Simulation summary

GGA-PBEsol gives SnGeO4 (Pmmm) (+1.5% uniaxial strain along [100]) a lowest zone-centre optic mode frequency (negative when imaginary) of 90.56 cm⁻¹.
MACE-MPA-0 (machine-learned potential) gives MoPAs (Cmc21) (-2.25% biaxial strain in the (001) plane, other dimensions held) a lowest zone-centre optic mode frequency (negative when imaginary) of 138.5 cm⁻¹.
r2SCAN meta-GGA predicts that tetragonal strontium zinc gallium silicide SrZn2GaSi (I4mm, no. 107) (ε = +2.4% along [100], all other strain components zero) has a lowest zone-centre optic mode frequency (negative when imaginary) of 74.12 cm⁻¹.
r2SCAN meta-GGA predicts that In4P3As (P3m1) (+1.6% uniaxial strain along [0001]) has a lowest zone-centre optic mode frequency (negative when imaginary) of 41.12 cm⁻¹.